Computed values

DFT-r2SCAN predicts that the neutral Sb self-interstitial (Sb_i) in Nb2AlSb3 (P-4m2) (24-atom supercell, referenced to the pure elements) has a formation energy E_f of 6.3 eV.
r²SCAN+D3(BJ) predicts that a neutral Ir-on-Zr antisite in Zr2IrPt3Si4 (P-4m2) (40-atom cell, from the pure elements) has a formation energy E_f of 4.5 eV.
MACE-MPA-0 (machine-learned potential) gives a neutral Mo vacancy defect (Va_Mo) (site 2 of 2) in Mo2V2S7Se (P3m1) (36-atom supercell, referenced to the pure elements) (remark: doubtful: it includes the strain energy of another functional's geometry) a formation energy E_f of 5.5 eV.
DFT-HSE06 gives a neutral P-on-Mo antisite (next to 5 As and 3 P) in Mo4P3As5 (Cm) (36-atom cell, from the pure elements) (remark: doubtful: it includes the strain energy of another functional's geometry) a formation energy E_f of 3.1 eV.